Calculations on Y2InS (space group R3m) with r²SCAN+rVV10 yield a nearest neighbours (Y–S) of 2.70 Å and a nearest neighbours (Y–In) of 3.25 Å.
Calculations on Ni3OF5 (space group P21) with r²SCAN+U yield a nearest neighbours (Ni–O) of 1.93 Å and a nearest neighbours (Ni–F) of 1.99 Å.
With r²SCAN, we obtain for HoWO4Br (space group P-1) a nearest neighbours (W–O) of 1.76 Å, a nearest neighbours (Ho–O) of 2.22 Å and a nearest neighbours (Ho–Br) of 2.88 Å.
With r²SCAN+rVV10, we obtain for BaGaN (space group Pmma) a nearest neighbours (Ga–N) of 1.92 Å and a nearest neighbours (Ba–N) of 2.83 Å.
Calculations on Ag4Cl3F (space group Pmmn) with r²SCAN yield a nearest neighbours (Ag–F) of 2.27 Å and a nearest neighbours (Ag–Cl) of 2.43 Å.
Calculations on Ba2SrAg3 (space group P4/mmm) with r²SCAN yield a nearest neighbours (Sr–Ag) of 3.36 Å and a nearest neighbours (Ba–Ag) of 3.51 Å.
With r²SCAN, we obtain for Zr8Al2C3N3 (space group P-3m1) a nearest neighbours (Zr–C) of 2.24 Å, a nearest neighbours (Zr–N) of 2.28 Å and a nearest neighbours (Zr–Al) of 3.00 Å.
With r²SCAN, we obtain for InS (space group R3m) a nearest neighbours (In–S) of 2.58 Å.